Formula & Case & Functional & Remark & Result \\
\hline
interstitial O near the interface of Hf₀.₅Zr₀.₅O₂/SiO₂ on Si(001) & 3.2 Å into the amorphous Hf0.5Zr0.5O2 from interface 3, the second interface of SiO2 with Hf0.5Zr0.5O2, bonded to 1 Hf + 2 Zr at charge -2, Fermi level at the VBM of Si, against O2 molecules & HSE06 & one site in one model; not converged with the cell's size; not checked against measurements & formation energy for a defect charge of -2 -2.58 eV \\
SiH2OC(CF3)(CHC(CF3)(O)) adsorbed on Rh(100) & - & rev-vdW-DF2 & this method missed its lab check; some starts fell apart, so it may be short-lived & E_f vs. H₂O(g), CH₄(g), SiH₄(g), HF(g) and H₂(g) 6.20 eV \\